{"compound": "ordered Ge₀.₁₂₅Si₀.₈₇₅", "space_group": "Pmm2, No. 25", "system": "+1.5% shear strain between [100] and [010]", "method": "r2SCAN meta-GGA", "frequency of the lowest Γ-point optical mode (negative values denote imaginary frequencies) [cm^-1]": 116.2}
{"compound": "FeNi₂", "space_group": "Cmcm, No. 63", "method": "DFT (PBE)", "E_f [eV per atom]": -0.07}
{"compound": "ZrVMn", "space_group": "Imma, No. 74", "system": "+0.75% uniaxial strain along [010]", "method": "DFT (PBE)", "average DOS within approximately ±0.2 eV of the Fermi level [states/eV per atom]": 0.853, "strain energy per atom [meV atom⁻¹]": 0.368, "stress along the uniaxial loading direction (positive for tension) [GPa]": 1.084}
{"compound": "Zr₃CN", "space_group": "R3c, No. 161", "system": "+2% biaxial strain in the (10-10) plane", "method": "PET-OMAD-S (machine-learned potential)", "average volume per atom [Å^3/atom]": 14.9}
{"compound": "TaNbSe₅", "space_group": "I4mm, No. 107", "method": "SevenNet-0 (machine-learned potential)", "frequency of the lowest Γ-point optical mode (negative values denote imaginary frequencies) [cm^-1]": -64.78}
{"compound": "α-Ta₅Si₃", "space_group": "I4/mcm, No. 140", "system": "-3% biaxial strain in the (110) plane, other dimensions held", "method": "PET-OMAD-S (machine-learned potential)", "strain energy per atom [meV atom⁻¹]": 47.15, "average in-plane stress (tensile positive) [GPa]": -17.36}
{"compound": "SrH4O3", "space_group": "Pmc21", "system": "+1.6% biaxial strain in the (100) plane", "method": "PBE+D3(BJ)", "average volume per atom [Å^3/atom]": 9.5}
{"compound": "AlB₃N₂P₂", "space_group": "R3m, No. 160", "method": "MACE-MPA-0 (machine-learned potential)", "compression modulus [GPa]": 178}